Compound, Space group, System, Method, Volume [Å³/atom]
orthorhombic Ni2Pt, "Immm, No. 71", uniaxial strain ε = -3% along [100], PBEsol, 12
rhombohedral HgCdSSe, "R3m, No. 160", uniaxial strain ε = +0.8% along [0001], Stillinger-Weber (force field), 26
monoclinic GeSiO4, "P21, No. 4", -, LDA+U, 13
tetragonal WBaO4, "I41/a, No. 88", at 6 GPa, CHGNet 0.3.0 (machine-learned potential), 16